Task: estimate the r2SCAN result for half-Heusler TiNiSn.
Answer: k²_max (thickness-shear mode) 3.0 %, highest e31,f under substrate clamping 0.88 C m⁻² and highest figure of merit for piezoelectric energy harvesting 3.0 GPa

Q: What does r2SCAN+rVV10 and r2SCAN give for CdBeTe2 (Cm, no. 8)?
A: The k²_max (thickness-shear mode) is 0.1 %, the highest e31,f under substrate clamping is 0.08 C m⁻² and the highest figure of merit for piezoelectric energy harvesting is 0.07 GPa.

Q: What does r2SCAN+rVV10 and HSE06 give for NbP2S6 (P1)?
A: The k²_max (thickness-shear mode) is 3.2 %, the highest e31,f under substrate clamping is 0.47 C m⁻² and the highest figure of merit for piezoelectric energy harvesting is 1.5 GPa.

Q: What does r2SCAN give for tetragonal spinel LiZnNbO4?
A: The k²_max (thickness-shear mode) is 0.0 %, the highest e31,f under substrate clamping is 0.12 C m⁻² and the highest figure of merit for piezoelectric energy harvesting is 0.11 GPa.

Task: estimate the r2SCAN result for La4Cu4O4SeS3 (P4mm, no. 99).
Answer: k²_max (thickness-shear mode) 0.3 %, highest e31,f under substrate clamping 0.14 C m⁻² and highest figure of merit for piezoelectric energy harvesting 0.1 GPa

Task: estimate the r2SCAN and PBEsol+U result for defect chalcopyrite CoGa2S4.
Answer: k²_max (thickness-shear mode) 0.2 %, highest e31,f under substrate clamping 0.10 C m⁻² and highest figure of merit for piezoelectric energy harvesting 0.1 GPa

Task: estimate the r2SCAN+U and HSE06 result for FeSb3(PO4)6 (R3, no. 146).
Answer: k²_max (thickness-shear mode) 0.1 %, highest e31,f under substrate clamping 0.07 C m⁻² and highest figure of merit for piezoelectric energy harvesting 0.08 GPa

Task: estimate the r2SCAN+rVV10 and r2SCAN result for HgZnSe2 (Cm, no. 8).
Answer: k²_max (thickness-shear mode) 2.4 %, highest e31,f under substrate clamping 0.36 C m⁻² and highest figure of merit for piezoelectric energy harvesting 1.0 GPa

Q: What does r2SCAN+U and HSE06 give for HfV3O9 (Cc, no. 9)?
A: The k²_max (thickness-shear mode) is 0.5 %, the highest e31,f under substrate clamping is 0.23 C m⁻² and the highest figure of merit for piezoelectric energy harvesting is 0.45 GPa.

Task: estimate the r2SCAN result for SrAg2SiS4 (I222, no. 23).
Answer: k²_max (thickness-shear mode) 0.9 %, highest e31,f under substrate clamping 0.16 C m⁻² and highest figure of merit for piezoelectric energy harvesting 0.23 GPa

Task: estimate the r2SCAN result for CuZn2AlSe4 (I-42m, no. 121).
Answer: k²_max (thickness-shear mode) 0.1 %, highest e31,f under substrate clamping 0.05 C m⁻² and highest figure of merit for piezoelectric energy harvesting 0 GPa

Task: estimate the r2SCAN result for defect chalcopyrite HgAl2S4.
Answer: k²_max (thickness-shear mode) 5.1 %, highest e31,f under substrate clamping 0.42 C m⁻² and highest figure of merit for piezoelectric energy harvesting 1.9 GPa

Task: estimate the r2SCAN result for MgZnSeS (R3m, no. 160).
Answer: k²_max (thickness-shear mode) 1.4 %, highest e31,f under substrate clamping 0.19 C m⁻² and highest figure of merit for piezoelectric energy harvesting 0.5 GPa

Q: What does r2SCAN give for Ca4AsNSe (I4mm)?
A: The k²_max (thickness-shear mode) is 1.8 %, the highest e31,f under substrate clamping is 0.51 C m⁻² and the highest figure of merit for piezoelectric energy harvesting is 1.9 GPa.

Q: What does r2SCAN+rVV10 and r2SCAN give for La3AlS6 (Cmc21, no. 36)?
A: The k²_max (thickness-shear mode) is 0.2 %, the highest e31,f under substrate clamping is 0.14 C m⁻² and the highest figure of merit for piezoelectric energy harvesting is 0.18 GPa.

Q: What does r2SCAN give for SrInAsO (P63mc, no. 186)?
A: The k²_max (thickness-shear mode) is 5.7 %, the highest e31,f under substrate clamping is 0.51 C m⁻² and the highest figure of merit for piezoelectric energy harvesting is 2.5 GPa.

Q: What does r2SCAN+rVV10 and r2SCAN give for Hg2BeTe3 (Cmc21, no. 36)?
A: The k²_max (thickness-shear mode) is 0.8 %, the highest e31,f under substrate clamping is 0.19 C m⁻² and the highest figure of merit for piezoelectric energy harvesting is 0.2 GPa.

Q: What does r2SCAN give for Lu5Y3O12 (I212121, no. 24)?
A: The k²_max (thickness-shear mode) is 0.0 %, the highest e31,f under substrate clamping is 0.02 C m⁻² and the highest figure of merit for piezoelectric energy harvesting is 0.01 GPa.

Q: What does r2SCAN give for kesterite Cu2ZnSnS4?
A: The k²_max (thickness-shear mode) is 0.8 %, the highest e31,f under substrate clamping is 0.21 C m⁻² and the highest figure of merit for piezoelectric energy harvesting is 0.4 GPa.

Q: What does r2SCAN+rVV10 and r2SCAN give for W3MoS8 (P-6m2, no. 187)?
A: The k²_max (thickness-shear mode) is 0.0 %, the highest e31,f under substrate clamping is 0.05 C m⁻² and the highest figure of merit for piezoelectric energy harvesting is 0 GPa.

Task: estimate the r2SCAN result for TmNiBi (F-43m).
Answer: k²_max (thickness-shear mode) 0.4 %, highest e31,f under substrate clamping 0.24 C m⁻² and highest figure of merit for piezoelectric energy harvesting 0.29 GPa

Task: estimate the r2SCAN result for alpha-quartz GeO2 (P3121, no. 152).
Answer: k²_max (thickness-shear mode) 6.8 %, highest e31,f under substrate clamping 0.44 C m⁻² and highest figure of merit for piezoelectric energy harvesting 3.6 GPa

Task: estimate the r2SCAN+U and HSE06 result for TbNi(SO4)(OH)3 (P212121, no. 19).
Answer: k²_max (thickness-shear mode) 0.6 %, highest e31,f under substrate clamping 0.12 C m⁻² and highest figure of merit for piezoelectric energy harvesting 0.21 GPa

Task: estimate the r2SCAN+rVV10 and r2SCAN result for defect chalcopyrite HgGa2Se4 (I-4).
Answer: k²_max (thickness-shear mode) 2.4 %, highest e31,f under substrate clamping 0.30 C m⁻² and highest figure of merit for piezoelectric energy harvesting 0.79 GPa